Compound	Symmetry	Method	Result
WNaCs2Br6	#225	r2SCAN+rVV10	volume per atom 32.3 A^3/atom
GdNaCl4	#2	r2SCAN+rVV10	formation energy -2.50 eV/atom
PdMg2F6	#162	r2SCAN+rVV10	formation energy -2.91 eV/atom
TiP-type molybdenum monocarbide	-	r2SCAN meta-GGA	bulk modulus B_0 364 GPa